r2SCAN with HSE06's shift gives amorphous Hf40Al29Y17Si14 oxynitride with 37% N (remark: a learned potential made the glass) a calculated Tauc gap of 3.88 eV and a refractive index at 633 nm of 2.111.

r2SCAN with HSE06's shift predicts that amorphous ZrTaTiGeOx (Zr:Ta:Ti:Ge = 33:31:31:5) (remark: a learned potential made the glass) has a calculated Tauc gap of 4.39 eV and a refractive index at 633 nm of 2.194.

r2SCAN with HSE06's shift predicts that amorphous Al-Ba-Si-Sr-O-N (cation ratio Al:Ba:Si:Sr = 54:25:16:5, N/(N+O) = 0.12) (remark: a learned potential made the glass) has a calculated Tauc gap of 4.95 eV and a refractive index at 633 nm of 1.711.

r2SCAN with HSE06's shift predicts that amorphous In48Sn33W19 oxide (remark: a learned potential made the glass) has a calculated Tauc gap of 3.33 eV and a refractive index at 633 nm of 2.074.

r2SCAN with HSE06's shift gives amorphous Si-Zr-O-N (cation ratio Si:Zr = 78:22, N/(N+O) = 0.28) (remark: a learned potential made the glass) a calculated Tauc gap of 4.07 eV and a refractive index at 633 nm of 1.809.

r2SCAN with HSE06's shift predicts that amorphous Hf52Si28Ta20 oxide (remark: a learned potential made the glass) has a calculated Tauc gap of 5.29 eV and a refractive index at 633 nm of 1.906.

r2SCAN with HSE06's shift gives amorphous AlSiMgKOx (Al:Si:Mg:K = 29:27:23:21) (remark: a learned potential made the glass) a calculated Tauc gap of 5.46 eV and a refractive index at 633 nm of 1.555.

r2SCAN with HSE06's shift gives amorphous Si56Ge24Mg20 oxide (remark: a learned potential made the glass) a calculated Tauc gap of 5.29 eV and a refractive index at 633 nm of 1.573.

r2SCAN with HSE06's shift gives amorphous Si80Al20 oxynitride with 75% N (remark: a learned potential made the glass) a calculated Tauc gap of 4.71 eV and a refractive index at 633 nm of 1.915.

r2SCAN with HSE06's shift gives amorphous silicon zirconium oxide (Si₀.₈₃Zr₀.₁₇O₂) (remark: a learned potential made the glass) a calculated Tauc gap of 5.98 eV and a refractive index at 633 nm of 1.564.

r2SCAN with HSE06's shift gives amorphous Hf-Al-O-N (cation ratio Hf:Al = 83:17, N/(N+O) = 0.05) (remark: a learned potential made the glass) a calculated Tauc gap of 4.81 eV and a refractive index at 633 nm of 2.086.

r2SCAN with HSE06's shift gives amorphous In–Ge–Te (15 at.% In, 23 at.% Ge and 62 at.% Te) (remark: a learned potential made the glass; this method failed a lab check: Tauc gap, between like materials) a calculated Tauc gap of 0.654 eV.

r2SCAN with HSE06's shift gives amorphous Al46Hf29Ta25 oxide (remark: a learned potential made the glass) a calculated Tauc gap of 4.85 eV and a refractive index at 633 nm of 1.943.

r2SCAN with HSE06's shift predicts that amorphous Si22Ag20Te58 (remark: a learned potential made the glass; this method failed a lab check: Tauc gap, between like materials) has a calculated Tauc gap of 0.644 eV.

r2SCAN with HSE06's shift gives amorphous HfAlLaOx (Hf:Al:La = 60:26:14) (remark: a learned potential made the glass) a calculated Tauc gap of 5.74 eV and a refractive index at 633 nm of 1.995.

r2SCAN with HSE06's shift predicts that amorphous Sn75In25 oxide (remark: a learned potential made the glass) has a calculated Tauc gap of 2.03 eV and a refractive index at 633 nm of 2.138.